Calculated properties

| crystal | method | valence-band spin splitting [meV] | linear spin-splitting coefficient for holes [eV Å] | CB spin splitting [meV] | conduction-band spin-splitting coefficient α [eV Å] |
|---|---|---|---|---|---|
| 2H-barium nickel trioxide | r²SCAN+SOC | 0.00 | 0.00 | 0.00 | 0.00 |